Computed values

Within binary-encounter-Bethe (BEB) theory on Hartree-Fock orbitals with an ωB97M-V threshold, gaseous [AlF3]2 (name: aluminium trifluoride dimer) (remark: not checked against measurements; its ionization threshold is unsure) is found to have a Maxwellian-averaged ionization rate coefficient at an electron temperature of 2 eV of 1e-17 m³/s, a Maxwellian-averaged ionization rate coefficient at an electron temperature of 3 eV of 2.2e-16 m³/s, a Maxwellian-averaged ionization rate coefficient at an electron temperature of 5 eV of 3.2e-15 m³/s and a Maxwellian-averaged ionization rate coefficient at an electron temperature of 10 eV of 3.1e-14 m³/s.
gaseous SiF2(OSiMe3) (name: difluoro(trimethylsiloxo)silicon) was studied in binary-encounter-Bethe (BEB) theory on Hartree-Fock orbitals with an ωB97M-V threshold (remark: not checked against measurements), where its Maxwellian-averaged ionization rate coefficient at an electron temperature of 2 eV equals 2.1e-16 m³/s, its Maxwellian-averaged ionization rate coefficient at an electron temperature of 3 eV equals 2e-15 m³/s, its Maxwellian-averaged ionization rate coefficient at an electron temperature of 5 eV equals 1.5e-14 m³/s and its Maxwellian-averaged ionization rate coefficient at an electron temperature of 10 eV equals 9.3e-14 m³/s.